DFT results

We ran r2SCAN ΔSCF on r2SCAN+rVV10 geometries on a Mo atom (bonded to 6 F, and to O of the surface) of intact adsorbed MoF6 on adsorbate-free β-Ga2O3(010) (at a coverage of 0.73/nm²) (remark: its lab check passed, but had no case like this; the surface is metastable, as it has a lower form; partly dissociated, with a bond stretched by over 18%; its calibration, in a metal, may not carry over; at best metastable, as a reacted form is lower; a bond of the surface opens; less sure, as electrons probably drifted into a level that the hole pulls down; functionals disagree widely; less sure for a transition metal in a compound) and found that its core-level Mo 3d5/2 binding energy (from the vacuum level of the adsorbate-free surface, calibrated to one measured line) is 239.73 eV. When the recoil ejection of Si from the surface of Si(100)-(2×1) with NH2- and H-capped dimer ends, the NH2 ends all on one side of the row (outward normal kick, Si site with 4 Si-Si bonds to the surface, 3.49 Å down from the uppermost atom, 1.18 nm² surface cell at 0 K) is calculated with PBEsol on r2SCAN geometries (remark: the same calculation in r2SCAN missed its lab check on differences between elements' cohesive energies), the frozen-atom removal energy (to take neutral Si far away with every atom frozen) is 8.99 eV. We ran r2SCAN+rVV10 on an O dangling bond (backed by three Hf) with F in place of the O near the interface of amorphous HfO2 on monolayer MoS2 (2.0 Å into the amorphous HfO2 from interface 1) (remark: one site in one model; not checked against measurements) and found that its passivation reaction energy (negative if exothermic) exchanging atoms with F2 molecules and O2 molecules (Fermi level at mid-gap of monolayer MoS2) is -2.02 eV. We ran r2SCAN+rVV10 on single layer PbGeS2 of SnS type (upper: Ge and S, lower: Pb and S) (coherent P → −P switching at fixed lattice parameters, s the all-atom path length) (remark: not checked against measurements) and found that its energy relative to the start at s = 0.98 Å is 84.5 meV per 4-atom cell, its energy relative to the start at s = 1.11 Å is 27.5 meV per 4-atom cell and its energy relative to the start at s = 1.25 Å is 0.1 meV per 4-atom cell. When a neutral Al vacancy in RhAl (space group Pm-3m) (rich limits set by the pure elements or spontaneous vacancies, ignoring other compounds) is calculated with RPBE on r2SCAN geometries (remark: not checked against measurements), the formation energy (Rh-rich) is 0.00 eV and the formation energy (Al-rich) is 1.59 eV. When an O atom (bonded to 2 Ga and 1 Zn; 3.08 Å from the defect) (the higher in coupling of 2 such) at an O vacancy (charge +2; the missing O was bonded to 1 Ga and 3 Zn; nearest metals Ga at 2.0 Å, Zn at 2.1 Å, Zn at 2.7 Å, Zn at 2.8 Å and Ga at 3.4 Å) in amorphous In-Ga-Zn oxide (In:Ga:Zn = 1:3:6) is calculated with HSE06 on r2SCAN geometries (remark: such values missed their lab check; a learned potential made the glass), the quadrupole coupling C_Q of ¹⁷O is 5.82 MHz. We ran rev-vdW-DF2 on trisilylamine adsorbate on a bare nickel(111) surface (coverage 1.20 per nm², reacted: split into Si3NH6 (on Ni) and 3 × H (on Ni), 3 Si-H bonds opened) (remark: the same calculation in r2SCAN+rVV10 missed its lab check; other products may be lower) and found that its reactive adsorption energy from the gas (negative if exothermic) is -4.99 eV. When the reaction Ru(cymene)* + O* → Ru(cyclo[C(C(CH3)2)CHCHC(CH3)CHCH])* + OH* on Ru(0001) (cymene: p-cymene) is calculated with harmonic transition-state theory on rev-vdW-DF2 (remark: this method missed its lab check on barriers; an adsorbate's ring lies on the surface, and has nearly left its metal; the barrier may be too low, as DFT didn't follow the whole path), the log10 of the backward rate constant in s⁻¹ (300 °C, per site at unit coverages) is 3.2.